Within r2SCAN+U, SrCa7Mn6Ti2O20 (P1) is found to have a Mn 3d electron count per atom (filled states) of 5.0, a centroid of the occupied Mn 3d PDOS (EF = 0) of -4.32 eV, a Ti 3d electron count per atom (filled states) of 2.1, a centroid of the occupied Ti 3d PDOS (EF = 0) of -5.29 eV, an O 2p electron count per atom (filled states) of 5.2 and a centroid of the occupied O 2p PDOS (EF = 0) of -4.22 eV.

Within r2SCAN+U, LiNpBr5 (C2/c, no. 15) is found to have an enthalpy of formation of -1.61 eV/atom.

Within r2SCAN, Sc6PuO12 (R-3) is found to have a volume per atom of 11.8 A^3/atom.

CaFe4(PO4)4 (P-1, no. 2) was studied in HSE06, where its magnitude of the largest Fe magnetic moment within atomic spheres equals 3.93 μ_B and its magnitude of the largest O magnetic moment within atomic spheres equals 0.13 μ_B.

Within HSE06, MnH3C7O3 (P-1, no. 2) is found to have a calculated minimum direct band gap of 3.87 eV and a calculated band gap with SOC of 3.86 eV.

MgBe2As2 (P-3m1, no. 164) was studied in r2SCAN, where its average electron effective mass equals 0.31 m_e.

Within r2SCAN, LaPd4Si12 (Im-3, no. 204) is found to have an electric field gradient (EFG) Vzz at lanthanum nuclei of 0.00 ×10²¹ V/m², an electric field gradient (EFG) Vzz at palladium nuclei of 1.47 ×10²¹ V/m², an EFG asymmetry parameter η at the Pd site of 0.00, a Pd quadrupolar coupling constant CQ (absolute value) of 23.4 MHz, a Pd NQR frequency ν_NQR (highest line) of 7.02 MHz and an electric field gradient (EFG) Vzz at silicon nuclei of -2.85 ×10²¹ V/m².

Within r2SCAN, Ca3Mg2Cu2As4 (P-3m1) is found to have an elastic stiffness C11 of 143 GPa, an elastic stiffness C12 of 42.5 GPa, an elastic stiffness C13 of 28.4 GPa, an elastic stiffness C33 of 95.0 GPa, an elastic stiffness C44 of 40.9 GPa and an elastic stiffness C14 of 1.2 GPa.